Ta$_{2}$N$_{3}$F (Amm2, #38) was studied in r²SCAN, where its energy given off on taking up solid Cu equals 0.00 eV per Cu atom and its mass that the first step takes up as Cu equals 0.0 %.